Calculated properties

PET-OMat-S (machine-learned potential) predicts that IrPt [P4/mmm] has a formation energy of 0.10 eV/atom.
r2SCAN gives BaCaZn2Sn2 [P-3m1] (remark: doubtful: it relaxed to a cell whose proportions differ from the given one's by over 8%) a formation energy of -0.61 eV/atom.
r2SCAN+D3(BJ) gives Na2H2S [C2/c] (remark: doubtful: it includes the strain energy of another functional's geometry) a formation energy of -0.78 eV/atom.
PET-OMAD-S (machine-learned potential) gives HfZr2AlC4 [Pmmm] a formation energy of -0.49 eV/atom.
r2SCAN gives Nb4Ir4Ga2BiSb [I-4] a formation energy of -0.58 eV/atom.
PBEsol gives Hf3TaC4 [Pmmm] a formation energy of -0.95 eV/atom.
WC predicts that ZnCdSn3O8 [Cm] has a formation energy of -1.50 eV/atom.
PBEsol predicts that K2HfWO6 [Fm-3m] has a formation energy of -2.62 eV/atom.
PET-OMAD-S (machine-learned potential) predicts that Ga4SnSb2S [I-42m] has a formation energy of -0.17 eV/atom.
PET-OMat-S (machine-learned potential) gives Pb5SiC2 [R3m] a formation energy of 0.94 eV/atom.
HSE06 gives Ag3SbS2Te2 [C2] a formation energy of -0.14 eV/atom.
rVV10 gives HgB2C8N8 [P-3m1] a formation energy of 0.26 eV/atom.
MACE-MPA-0 (machine-learned potential) predicts that KPN2 [Fd-3m] has a formation energy of -0.55 eV/atom.
r2SCAN gives CaNi3Al2 [P6/mmm] a formation energy of -0.47 eV/atom.
vdW-DF2 gives BaCu2Ga2 [I4/mmm] a formation energy of -0.29 eV/atom.
MACE-MPA-0 (machine-learned potential) predicts that Sr2Ga3Al [P-6m2] has a formation energy of -0.45 eV/atom.